Simulation summary

- B impurity at the bcc-W Σ13(431)[-111] STGB, 1.02 nm² per solute atom: DFT (r2SCAN) (remark: only its sign was checked against measurements) effect of solute on work of separation, per solute atom, Rice-Wang (positive = cohesion-enhancing, negative = embrittling), ground-state solute site on either fracture surface 0.57 eV, change in work of separation per area, solute in the most favourable surface site on either side of the fracture 0.09 J m-2